* amorphous multicomponent oxide with In, Ga and Zn cations in a mole ratio of 1:4:1, O atom (bonded to 2 Ga and 1 Zn at 1.84 to 1.91 Å), defect-free, quenched sample 1: r2SCAN with semicore states (remark: such values missed their lab check; a learned potential made the glass) quadrupole coupling C_Q of ¹⁷O 5.12 MHz
* amorphous InGaZnO4, O atom (bonded to 1 In, 1 Ga and 2 Zn; to 1 In and 2 Zn without the defect; 3.94 Å from the defect) at interstitial H (charge -1; as a hydroxyl; nearest metals Ga at 2.5 Å, Ga at 2.5 Å, Ga at 2.8 Å, Ga at 2.9 Å and In at 3.0 Å): LAK on r2SCAN geometries (remark: such values missed their lab check; a learned potential made the glass; metals trap two of the electrons, and in HSE06 such forms are almost never as stable as charge +1; includes a lasting rearrangement of the glass) quadrupole coupling C_Q of ¹⁷O -3.44 MHz
* amorphous multicomponent oxide with In, Ga and Zn cations in a mole ratio of 1:2:1, O atom (bonded to 2 In and 2 Ga; 2.93 Å from the defect) at interstitial H (charge -1; as H on metal; nearest metals In at 1.8 Å, Ga at 2.2 Å, Ga at 2.7 Å, Zn at 3.1 Å and In at 3.1 Å): DFT-r2SCAN (remark: such values missed their lab check; a learned potential made the glass; usually not the lowest form at this charge) quadrupole coupling C_Q of ¹⁷O -2.24 MHz, field-gradient asymmetry η 0.10
* amorphous multicomponent oxide with In, Ga and Zn cations in a mole ratio of 2:2:1, O atom (bonded to 1 In and 2 Ga at 1.80 to 2.19 Å), defect-free, quenched sample 5: HSE06 on r2SCAN geometries (remark: such values missed their lab check; a learned potential made the glass) quadrupole coupling C_Q of ¹⁷O 5.29 MHz
* amorphous multicomponent oxide with In, Ga and Zn cations in a mole ratio of 5:1:6, O atom (bonded to 3 In and 1 Ga at 1.86 to 2.35 Å), defect-free, quenched sample 2: r2SCAN with semicore states (remark: such values missed their lab check; a learned potential made the glass) quadrupole coupling C_Q of ¹⁷O 3.22 MHz
* amorphous In-Zn-O with In:Zn = 2:1, O atom (bonded to 3 In; 2.88 Å from the defect) at interstitial H (charge -1; as a hydroxyl; nearest metals In at 2.5 Å, In at 2.8 Å, In at 2.8 Å, In at 3.1 Å and In at 3.4 Å): DFT-r2SCAN (remark: such values missed their lab check; a learned potential made the glass; metals trap two of the electrons, and in HSE06 such forms are almost never as stable as charge +1; includes a lasting rearrangement of the glass) quadrupole coupling C_Q of ¹⁷O 5.17 MHz, field-gradient asymmetry η 0.74
* amorphous multicomponent oxide with In, Ga and Zn cations in a mole ratio of 2:1:1, O atom (bonded to 3 In at 2.04 to 2.09 Å), defect-free, quenched sample 3: DFT-r2SCAN (remark: such values missed their lab check; a learned potential made the glass) quadrupole coupling C_Q of ¹⁷O 6.00 MHz, field-gradient asymmetry η 0.36
* amorphous In-Zn-O with In:Zn = 1:1, O atom (bonded to 3 In and 1 Zn at 1.93 to 2.48 Å), defect-free, quenched sample 1: HSE06 on r2SCAN geometries (remark: such values missed their lab check; a learned potential made the glass) quadrupole coupling C_Q of ¹⁷O -2.28 MHz
* amorphous In-Ga-O with In:Ga = 3:1, O atom (bonded to 1 In and 2 Ga at 1.82 to 2.08 Å), defect-free, quenched sample 4: HSE06 on r2SCAN geometries (remark: such values missed their lab check; a learned potential made the glass) quadrupole coupling C_Q of ¹⁷O 5.26 MHz
* amorphous Ga-Zn-O with Ga:Zn = 1:1, O atom (bonded to 2 Ga and 1 Zn; to 2 Ga without the defect; 3.07 Å from the defect) at interstitial H (charge -1; as H on metal; nearest metals Zn at 1.6 Å, Ga at 2.6 Å, Zn at 2.6 Å, Zn at 3.0 Å and Ga at 3.1 Å): LAK on r2SCAN geometries (remark: such values missed their lab check; a learned potential made the glass; usually not the lowest form at this charge; the sign means little, as η is near 1) quadrupole coupling C_Q of ¹⁷O 4.60 MHz
* amorphous multicomponent oxide with In, Ga and Zn cations in a mole ratio of 3:1:2, O atom (bonded to 2 In and 2 Zn at 1.96 to 2.18 Å), defect-free, quenched sample 4: DFT-r2SCAN (remark: such values missed their lab check; a learned potential made the glass) quadrupole coupling C_Q of ¹⁷O 1.76 MHz, field-gradient asymmetry η 0.86
* amorphous Ga2O3, O atom (bonded to 3 Ga; 2.79 Å from the defect) at interstitial H (charge -1; as H on metal; nearest metals Ga at 1.6 Å, Ga at 2.0 Å, Ga at 2.7 Å, Ga at 2.8 Å and Ga at 3.2 Å): HSE06 on r2SCAN geometries (remark: such values missed their lab check; a learned potential made the glass; usually not the lowest form at this charge) quadrupole coupling C_Q of ¹⁷O 7.23 MHz